First-principles data

Within r2SCAN+rVV10, Cu2IBr4 (P1) is found to have a total spin magnetization with SOC of 0.98 μB per formula unit.

LiPd5Tl2 (I4/mmm) was studied in DFT (r2SCAN), where its Pd 4d orbital occupancy per atom equals 9.4, its centroid of the occupied Pd 4d PDOS (EF = 0) equals -2.46 eV, its Tl 6s orbital occupancy per atom equals 1.3, its centroid of the occupied Tl 6s PDOS (EF = 0) equals -7.02 eV, its Tl 6p orbital occupancy per atom equals 1.9 and its centroid of the occupied Tl 6p PDOS (EF = 0) equals -3.29 eV.

Within DFT (r2SCAN), V3WMo (C2/m) is found to have a C_abs/V of a small sphere in water (400–700 nm) of 11 μm²/μm³ and a C_abs/V of a small sphere in water (700–1350 nm) of 4.2 μm²/μm³.

Tl2Ba4O6(CO3) (Cm) was studied in DFT (r2SCAN), where its hole band mass in a direction inclined at 17° to [001] equals 2.1 mₑ, its hole effective mass at 17° from the normal to the bc plane equals 2.2 mₑ and its hole eff. mass (b direction) equals 14 mₑ.